Simulation summary

compound	symmetry	case	method	remark	result
NaSnSi	P4/nmm	-	PBEsol	-	bulk resistivity × MFP, c direction 169.8 10⁻¹⁶ Ω m²
AlB2-type hafnium diboride	-	at a pressure of 2.5 GPa	PBEsol	-	bulk resistivity × MFP, c direction 23.23 10⁻¹⁶ Ω m²
alpha-hafnium	-	-	PBEsol	-	bulk resistivity × MFP, c direction 11.43 10⁻¹⁶ Ω m²
hexagonal TaHf2N3	P-6m2	-	PBEsol	-	bulk resistivity × MFP, c direction 20.62 10⁻¹⁶ Ω m²
trigonal copper dialuminide	P-3m1	in the unit cell of NiAl2	r²SCAN	-	bulk resistivity × MFP, c direction 13.69 10⁻¹⁶ Ω m²
hcp rhenium	P63/mmc	-	r²SCAN	-	bulk resistivity × MFP, c direction 4.573 10⁻¹⁶ Ω m²
tetragonal LaRu2Si2	I4/mmm	-	PBEsol	-	bulk resistivity × MFP, c direction 9.078 10⁻¹⁶ Ω m²
B11 TiAg	P4/nmm	-	PBEsol	-	bulk resistivity × MFP, c direction 19.19 10⁻¹⁶ Ω m²
YOs2Si2	I4/mmm	-	PBEsol	-	bulk resistivity × MFP, c direction 8.705 10⁻¹⁶ Ω m²
tetragonal NbSiAs	P4/nmm	biaxial ε∥ = +1%, (001) plane	PBEsol	doubtful	bulk resistivity × MFP, c direction 50.50 10⁻¹⁶ Ω m²
hcp lutetium	-	-	r²SCAN	-	bulk resistivity × MFP, c direction 6.006 10⁻¹⁶ Ω m²
δ-Al3Ni2	P-3m1	+1% axial strain in the [0001] direction	PBEsol	-	bulk resistivity × MFP, c direction 18.36 10⁻¹⁶ Ω m²; uniaxial tensile stress (negative in compression) 2.833 GPa
tetragonal W2Si3	I4/mmm	-	PBEsol	-	bulk resistivity × MFP, c direction 12.20 10⁻¹⁶ Ω m²
trigonal LaAl2Ga2	P-3m1	-	r²SCAN	-	bulk resistivity × MFP, c direction 17.43 10⁻¹⁶ Ω m²
rhombohedral W3Nb2	R-3m	in the unit cell of W3Mo2	PBEsol	-	bulk resistivity × MFP, c direction 7.467 10⁻¹⁶ Ω m²
tetragonal dimolybdenum nitride	P42/mnm	-	PBEsol	-	bulk resistivity × MFP, c direction 7.630 10⁻¹⁶ Ω m²
rhombohedral ordered Zr0.5Ti0.5Ge	R-3m	-	PBEsol	doubtful	bulk resistivity × MFP, c direction 29.80 10⁻¹⁶ Ω m²
rock-salt scandium arsenide	Fm-3m	biaxial ε∥ = +2.4%, (001) plane	WC	-	bulk resistivity × MFP, c direction 38.28 10⁻¹⁶ Ω m²
TaNbP2	P4/mmm	-	r²SCAN	-	bulk resistivity × MFP, c direction 6.045 10⁻¹⁶ Ω m²
OsO2	P42/mnm	+1% biaxial strain in the (001) plane	r²SCAN	-	bulk resistivity × MFP, c direction 19.50 10⁻¹⁶ Ω m²; energy relative to the unstrained structure 3.142 meV atom⁻¹; average in-plane stress (σxx + σyy)/2 (tensile > 0) 4.728 GPa
alpha-zirconium	-	-	LDA	-	bulk resistivity × MFP, c direction 9.266 10⁻¹⁶ Ω m²
silver subfluoride (Ag2F)	P-3m1	-	PBEsol	-	bulk resistivity × MFP, c direction 69.92 10⁻¹⁶ Ω m²
LaAl2Ge2	P-3m1	-	PBEsol	-	bulk resistivity × MFP, c direction 59.67 10⁻¹⁶ Ω m²
tetragonal CaNi2Si2	I4/mmm	-	PBEsol	-	bulk resistivity × MFP, c direction 11.17 10⁻¹⁶ Ω m²